{"formula": "a-HfO₂ slab with 6.7 surface OH per nm²", "case": "inhibitor layer of methoxytrimethylsilane (bound by SiMe3(OMe) + H* → SiC3H9* + CH4O), simulation cell cross-section 1.19 nm²", "xc": "HSE06-D3(BJ)//r2SCAN+rVV10", "remark": "r2SCAN+rVV10 missed its lab check on layers' densities and losses; one patch of a glass that a learned potential made", "coverage at saturation, defined by site exhaustion or by further molecules gaining over 0.5 eV less than the first [molecules per nm²]": 2.5}
{"formula": "a-InGaZnO (In:Ga:Zn = 2:3:1)", "case": "Ga atom (neighbours O at 1.86, 1.87 and 1.93 Å; nearest metal Ga at 3.04 Å; 1.7 Å from the defect) with the most spin in its sphere at an O vacancy (charge +1; the missing O was bonded to 1 In and 2 Ga; nearest metals Ga at 1.7 Å, In at 2.1 Å, Ga at 2.6 Å, Ga at 2.6 Å and Ga at 3.4 Å)", "xc": "r2SCAN", "remark": "not checked against measurements; a learned potential made the glass; this method's Ga and In couplings were 30 to 70% too small in two measured radicals; the isotropic part lacks core polarization; this form is never the stable one in HSE06", "isotropic hyperfine parameter for ⁶⁹Ga [MHz]": 2557, "gallium-69 principal hyperfine value of least magnitude [MHz]": 2486, "⁶⁹Ga hyperfine tensor eigenvalue of second-largest magnitude [MHz]": 2489, "gallium-69 principal hyperfine parameter A of largest magnitude [MHz]": 2698}
{"formula": "a-InGaZnO (In:Ga:Zn = 2:1:2)", "case": "O atom (bonded to 3 In and 1 Zn at 1.99 to 2.25 Å), defect-free quenched configuration #1", "xc": "LAK on r2SCAN geometries", "remark": "such values missed their lab check; a learned potential made the glass", "C_Q(¹⁷O) [MHz]": 1.84}
{"formula": "bare (110) face of molybdenum", "case": "MoCl5 adsorbed on a full inhibitor layer of pinacolborane (bound by HBpin → BC6H12O2* + ½ H2; 2.6 per nm²), supercell area 1.54 nm², p_gas = 10 Pa", "xc": "transition-state theory on optB88-vdW//r2SCAN+rVV10", "remark": "not checked against measurements; each molecule is taken to wait as the bound ion; the adsorbed precursor is ionized, so this holds only at about one per cell; with estimated vibrations", "log10 of the equilibrium fractional coverage by the intact molecule at 400 °C, ignoring reactions": 0.0}
{"formula": "parallel-plate capacitor of wurtzite-type AlN(0001) with both W(110) plates grounded", "case": "monodomain ferroelectric 10 cation layers thick, bcc W strained to be commensurate with it, sharp interfaces", "xc": "RPBE on r2SCAN+rVV10 geometries", "remark": "the same calculation in HSE06 missed its lab check", "electron barrier height for polarization directed away from the interface [eV]": 1.73, "n-type Schottky barrier with polarisation pointing towards the interface [eV]": 2.59, "hole barrier height for polarization directed away from the interface [eV]": 2.62, "hole barrier Φh at the interface with positive bound polarization charge [eV]": 1.76}
{"formula": "gaseous ZrCl4(PMe3)⁻", "case": "doublet, anion of: tetrachloro(trimethylphosphine)zirconium", "xc": "ωB97X-D3(BJ)", "max. Hirshfeld spin on any one Cl atom": 0.06, "PMe3 Hirshfeld spin population": 0.08}
{"formula": "gaseous TaO(OMe)2", "case": "name: dimethoxooxotantalum", "xc": "ωB97M-V//ωB97X-D3(BJ)", "tantalum 5d content of the orbital containing the added electron in the relaxed negative ion [%]": 51, "tantalum 6s content of the orbital containing the added electron in the relaxed negative ion [%]": 44, "r.m.s. radius of the attached electron's orbital in the geometry-optimised anion [Å]": 1.9}
{"formula": "loss of H⁻ from CHBr on gas-phase electron attachment to leave neutral CBr", "xc": "B2GP-PLYP-D3(BJ)//ωB97X-D3(BJ)", "remark": "not checked against measurements; a ground state's spin is unsure", "thermodynamic energy threshold E_thr at 0 K [eV]": 2.81}
{"formula": "gas-phase reaction WOBr3 → WBr3 + O", "xc": "optB88-vdW//PBE0-D3(BJ)", "remark": "not checked against measurements", "ΔH_rxn at 298 K [kJ/mol]": 731.1}
{"formula": "the reaction Rh(cyclo[C(CH2)CHCHCHCH])(chd)* → Rh(chd)* + cyclo[C(CH2)CHCHCHCH]* on Rh(211)", "case": "chd: 1,3-cyclohexadiene", "xc": "rev-vdW-DF2", "remark": "this method missed its lab check; a bond is so stretched that an adsorbate may be little more than its pieces; no saddle, as the path falls straight to the products", "E_max(proposed path) − E(adsorbed reactant) [eV]": 0.12}
{"formula": "single Ca atom on suspended single-layer 1H-WS₂ with one V_S in the top face", "case": "transition state for permeation through the layer", "xc": "r2SCAN+rVV10", "E_def of the sheet [eV]": 7.68}
{"formula": "otherwise H-terminated Si(001)-(2×1)", "case": "reaction PH2C(CH3)3(g) → PHC(CH3)3* + H* (dissociative adsorption) at neighbouring atoms of two dimers in one row (bare Si and bare Si), periodic surface cell, 2.36 nm²", "xc": "transition-state theory on rev-vdW-DF2//r2SCAN+rVV10", "remark": "r2SCAN+rVV10 missed its lab check on barriers", "log10(k/s⁻¹) from the adsorbed state at 400 °C": 12.1, "log10(k/s⁻¹) from the adsorbed state at 600 °C": 12.3, "log10(k/s⁻¹) from the adsorbed state at 800 °C": 12.4, "log10(k/s⁻¹) from the adsorbed state at 1000 °C": 12.5}
{"formula": "hydroxylated (1̄11) surface of monoclinic ZrO₂, bearing 4.5 bridging OH groups per square nanometre", "case": "reaction O-Zr(NMe2)3* + H2O → O-Zr(NMe2)2(OH)* + HNMe2 (co-reactant's ligand exchange; following O-H* + Zr(NMe2)4 → O-Zr(NMe2)3* + HNMe2; the grafted Zr is bonded to two O of the surface), periodic surface cell, 1.33 nm²", "xc": "RPBE//r2SCAN+rVV10", "remark": "not checked against measurements", "adsorption energy of the reactant before it reacts (negative values mean binding) [eV]": -0.54, "reaction energy ΔE, separated reactants → separated products [eV]": -0.92, "energy of reaction from isolated reactants to isolated products, at the best site identified [eV]": -1.41, "energy of the adsorbed products relative to the separated reactants, before desorption [eV]": -0.27, "product desorption energy [eV]": -0.64}
{"formula": "cubic scandium trialuminide (Al₃Sc)", "sg": "Pm3̄m, no. 221", "case": "freestanding 3.07 nm thick membrane with (111) surface orientation, made, 13-atomic-layer slab, ordered N adsorption on the top side at a coverage of 3.5 × 10¹⁴ atoms/cm², conduction along [101̄] at 300 K", "xc": "PBEsol on rescaled r2SCAN geometries", "remark": "not checked against measurements", "G_ball/W (ΔEF = -0.2 eV) [G₀/nm]": 14.3, "G_ball/W (ΔEF = -0.1 eV) [G₀/nm]": 14.1, "G_ball/W (ΔEF = +0.1 eV) [G₀/nm]": 14.0, "G_ball/W (ΔEF = +0.2 eV) [G₀/nm]": 14.0}
{"formula": "gaseous Ni(C5H5)2", "case": "from the crystal with space group P21/c, 2 formula units per primitive cell, an ordered model of a disordered crystal", "xc": "rev-vdW-DF2", "permanent electric dipole moment (μ) [D]": 0.00, "lowest harmonic frequency [cm-1]": 14, "mean r(Ni–C) [Å]": 2.174}
{"formula": "AlMe3 adsorbed on a free monolayer of MoSe2", "case": "molecular adsorption, coverage 0.66 nm⁻²", "xc": "HSE06-D3//r2SCAN+rVV10", "remark": "not checked against measurements; counts from the monomer, though the vapour can be largely dimers", "electronic adsorption energy ΔE_ads, exothermic negative [eV]": -0.81}
{"formula": "aqueous-phase Si–N bond rupture by the F⁻ ion at a corner Si(OH)-NH linkage (silicon nitride modelled as a Si₄(NH)₆ cage with H on its other corners)", "case": "3 extra explicit H2O, [etchant] = 1 M, associative pathway", "xc": "PBE0-D3(BJ)/SMD//B3LYP-D4", "remark": "this method missed its lab check; ωB97M-V's Si-N barriers are far below those from measured etch rates", "Gibbs free energy of activation ΔG‡ at 25 °C for the greatest climb from the reactants or any previously reached minimum [kJ/mol]": 47.6, "log10 of the per-bond transition state theory rate in s⁻¹ at 25 °C in 1 M etchant": 4.4}
{"formula": "silicon dangling bond with two Si neighbors and one O neighbor, near the interface of a HfO₂/SiO₂ bilayer on Si(001)", "case": "0.5 Å into the Si from interface 4, the lower (001) face of Si against SiO2, total charge 0, reaction: Si• + H2O → Si-OH + H", "xc": "RPBE + transition-state theory with a kT/h prefactor", "remark": "one path at one site in one model; the released atom ends up bonded, not free; not checked against measurements", "log10 kf (kf in s⁻¹, ZPE-corrected) at 125 °C": 0.1, "log10 kf (kf in s⁻¹, ZPE-corrected) at 400 °C": 5.6, "log10(k_reverse [s⁻¹]) at 125 °C, incl. ZPE": -2.1, "log10(k_reverse [s⁻¹]) at 400 °C, incl. ZPE": 4.3}
{"formula": "amorphous In-Ga-Zn oxide (In:Ga:Zn = 1:3:6)", "case": "O atom (bonded to 4 Zn at 1.98 to 2.35 Å), defect-free, quenched sample 3", "xc": "LAK on r2SCAN geometries", "remark": "such values missed their lab check; a learned potential made the glass; the sign means little, as η is near 1", "C_Q(¹⁷O) [MHz]": 2.46}
{"formula": "a-InGaZnO (In:Ga:Zn = 3:1:2)", "case": "O atom (of those within 4 Å) whose 1s level changes most at an O vacancy holding one H (charge +1)", "xc": "HSE06 ΔSCF on r2SCAN geometries", "remark": "not checked against measurements; a learned potential made the glass; without the cell's charged background, about 0.2 eV higher per unit of positive charge; some sites aren't minima in HSE06; some sites include a lasting rearrangement of the glass", "site-averaged O 1s CLS (19 sites, site BE minus mean O BE in the defect-free film) [eV]": -0.03, "O 1s core-level binding energy shift relative to the O average in the defect-free film (minimum over 19 sites) [eV]": -0.87, "shift in O 1s core-electron binding energy (ΔCEBE) from the O average of the film without defects, maximum of 19 sites [eV]": 0.75}
{"formula": "bond scission of adsorbed Al(CH₃)Cl that gives Al(CH₃)* and Cl* on tungsten (110)", "xc": "harmonic transition-state theory on rev-vdW-DF2", "remark": "this method missed its lab check on barriers; a bond is so stretched that an adsorbate may be little more than its pieces", "log10 k_fwd (s⁻¹) at 200 °C": 12.2, "log10 k_fwd (s⁻¹) at 300 °C": 12.2, "log10 k_fwd (s⁻¹) at 400 °C": 12.3}
{"formula": "Y-doped wurtzite GaN with Y on 33.3% of cation sites", "case": "(0001) film with εxx = εyy = 0% in the film plane, one Ga₃₂Y₁₆N₄₈ SQS supercell, all dipoles reversed together via the layered hexagonal structure", "xc": "r2SCAN+rVV10", "transition-state cell volume normalized per cation site [Å3]": 25.90, "c/a at the transition state": 1.525, "calculated energy band gap (at the transition state) [eV]": 1.9}
{"formula": "amorphous SiO₂ surface with OH at an areal density of 4.1 nm⁻²", "case": "O atom (in C3H6O; bonded to C, and to Si of the surface; accepting an H bond from O) of reacted acetone (inserted into a surface Si-O bond), areal coverage of 0.69 per square nanometer", "xc": "r2SCAN+rVV10", "remark": "one small patch, and a learned potential made the glass; the surface is metastable, as it has a lower form; other products may be lower", "O-C bond distance [Å]": 1.44, "r(O_ads–Si_surf) [Å]": 1.63, "d(H···A) of the H-bond accepted from O [Å]": 1.82, "Δz above the uppermost heavy atom of the adsorbate-free surface [Å]": -0.9}
{"formula": "aqueous oxidation of the Ge-Ge bond of GeH2(GeH3)-GeH3 (a cluster model of germanium) by H2O2 with F⁻", "case": "extra explicit H2O: 3, etchant: 1 M and preassociated, oxidation: single-step", "xc": "ωB97M-V/C-PCM//B3LYP-D4", "remark": "this method missed its lab check; probably too high, as this functional overestimates saddles with a long O-O bond; ωB97M-V's barriers for Ge and SiGe are far above those from measured etch rates", "Gibbs free energy of activation ΔG‡ at 25 °C for the greatest climb from the reactants or any previously reached minimum [kJ/mol]": 182.5, "log10 of the Eyring rate constant per bond (s⁻¹) at 25 °C and 1 M preassociated etchant": -19.2}